Computed values

Crystal & Case & Functional & Remark & Shortest bond length Si-Si [Å] & Longest bond length Si-Si [Å] & Bond length Si-O (to the adsorbate) [Å] \\
\hline
Si(100)-(2×1):H with H–Si–Si–H dimers & surface Si atom (bonded to 3 Si, and to O of the adsorbate; 2.6 Å below the adsorbate-free surface's top heavy atom; one of 3 alike) beside reacted RuO4 (split into O2Ru (on Si) and 2 × O (on Si)), coverage = 0.85/nm2 & r²SCAN+rVV10 & other products may be lower & 2.28 & 2.35 & 1.72 \\